At the HSE06 level, a complex of indium at the hafnium position and zirconium at the hafnium position (InHf–ZrHf) in monoclinic hafnia (P2₁/c) (charge 0, spin 1/2, about C1 symmetry, nucleus: Hf with 7 O at 2.05 to 2.24 Å, 2.11 Å from the atom with the most spin) (remark: the isotropic part lacks core polarization) shows an isotropic hyperfine coupling constant of ¹⁷⁷Hf of -15.9 MHz and an axial part (A∥ − A_iso)/2 of the ¹⁷⁷Hf hyperfine tensor of -0.65 MHz.
According to PBEsol on HSE06 geometries, Ta on Hf's site next to Y on Hf's site in HfZrO4 (Pc) (polar orthorhombic phase, Hf and Zr in alternate (001) planes, charge +1, spin 1/2, about C1 symmetry, nucleus: Hf with 7 O at 2.09 to 2.28 Å, 2.12 Å from the atom with the most spin) (remark: a lower, rearranged state exists; the isotropic part lacks core polarization) has an isotropic hyperfine coupling constant of ¹⁷⁷Hf of -13.4 MHz and an axial part (A∥ − A_iso)/2 of the ¹⁷⁷Hf hyperfine tensor of -0.34 MHz.